DFT results

With DFT-HSE06, we obtain for tetragonal MgCdS2 (No. 122) an atomic volume of 24 Å^3/atom.

Calculations on tetragonal LiSr2NSe (No. 123) (lattice parameters set to LiSr2NTe values) with DFT (LDA) yield a calculated minimum direct band gap of 0.255 eV.